crystal  symmetry  case  functional  remark  total spin moment per cell [μ_B]  maximum local spin moment [μ_B]
ordered Cd0.5Hg0.5Te  R3m  Sb_Te (next to 3 Cd and 1 Hg), 1/14 substitution  DFT-HSE06  -  3  0.179
ordered In0.25Ga0.5Al0.25P  Cm  Vac_Ga^{×} (site 1 of 2), 32-atom host supercell  r2SCAN+D3(BJ)  doubtful  0.268  0.040
Zn5Cd2O7  R3m  N_O (site 5 of 7), with 14.3% nitrogen  DFT (LDA)  doubtful  0.335  0.172
ordered In0.75Ga0.25As  P-43m  In_As^{×}, 32-atom host supercell  DFT-PBEsol  -  0.022  0.002
ordered AlP0.5As0.5  P3m1  Vac_Al^{×} (next to 1 As and 3 P), 36-atom host supercell  DFT-PBE  doubtful: the moment doesn't fit the electron count, so bands are partly filled on this k-mesh  1.358  0.134
MnTiP2  P-3m1  Se substituting for P, 25% Se  DFT-HSE06  -  7.887  3.859
RuCo3GeSi3  R3  Pd substituting for Ru, 1 in 4  DFT-PBE  -  1.602  0.278
vacancy-ordered double perovskite Cs2SnCl6  Fm-3m  In substituting for Sn, 1 in 4  DFT-PBE  doubtful: the moment doesn't fit the electron count, so bands are partly filled on this k-mesh  0.505  0.028
AlGaNP  P3m1  Pb_Ga (next to 4 N), with 25% lead  MS2  doubtful: the moment doesn't fit the electron count, so bands are partly filled on this k-mesh  0.892  0.350
SiGeN2O  P21  As substituting for O, 16.7% As  SCAN  -  1  0.390
Cr4InAgSe8  F-43m  Vac_Se^{×} (next to 3 Cr and 1 In), 28-atom host supercell  DFT-PBEsol  -  23.99  2.843
MoSSe  P-6m2  Mo_Se^{×}, 24-atom host supercell  PBEsol0  doubtful  2  2.019
TiSi4C5  R3m  N_C (site 4 of 5), with 6.67% nitrogen  mBJ  doubtful  1  0.280
ordered In0.5AlGa0.5O3  R3  Vac_Ga^{×}, 40-atom host supercell  r2SCAN+D4  -  3  0.582
Al3Ga2InN6  Cm  Vac_Ga^{×} (site 1 of 2), 36-atom host supercell  DFT-PBE  -  3.001  0.430
PbCaTe2  P4/mmm  Vac_Te^{×} (next to 4 Ca and 2 Pb), 32-atom host supercell  WC  doubtful  0.492  0.079